Mo5As4 [I4/m], (1 0 0) slab, As-terminated, with Mo beneath by DFT (r2SCAN) -> tensile surface stress averaged over directions 0.2 N/m
Y3Pd [Pnma], (100) surface, ending in 2 Y over Pd by DFT (r2SCAN) -> tensile surface stress averaged over directions 1.5 N/m
Zr4NbTe4 [I4/m], (3 1 0) slab, Te-terminated, with Zr, Te and Zr beneath by DFT (r2SCAN) -> tensile surface stress averaged over directions -0.3 N/m
YAgSe2 [P-42_1m], (1 1 0) slab, terminated by a half layer of Ag, with Se beneath by DFT (r2SCAN) -> tensile surface stress averaged over directions -0.1 N/m
Ta10Ga6C [P-31m], (10-10) slab, terminated by 2 Ga, with 2 Ta beneath by DFT (r2SCAN) -> tensile surface stress averaged over directions 5.2 N/m
Cs4Re6(CN)4S9 [P-1], (01-1) surface, ending in N over N and Cs by r²SCAN+rVV10 -> tensile surface stress averaged over directions 0.1 N/m
ordered Ga0.25Al0.75Sb [P-43m], (2 1 0) slab, terminated by a half layer of GaAl, with 2 Sb beneath by r²SCAN+rVV10 -> tensile surface stress averaged over directions 1.3 N/m
O3-sodium titanium disulfide, (10-11) slab, terminated by a half layer of Na, with S beneath by DFT (r2SCAN) -> tensile surface stress averaged over directions 0.8 N/m
B2 AuZn [Pm-3m], (1 0 0) slab, terminated by a half layer of Au, with Zn beneath by DFT (r2SCAN) -> tensile surface stress averaged over directions 1.5 N/m
La3MoN5 [I4/mcm], (1 0 0) slab, La-terminated, with 2 N beneath by DFT (r2SCAN) -> tensile surface stress averaged over directions 1.2 N/m
La3Ir2 [R-3], (11-26) slab, La3Ir-terminated, with La3Ir4 beneath by DFT (r2SCAN) -> tensile surface stress averaged over directions 0.7 N/m
Ba2ZnSbP [P21/m], (10-1) surface, ending in Sb over Ba by r²SCAN+rVV10 -> tensile surface stress averaged over directions -0.5 N/m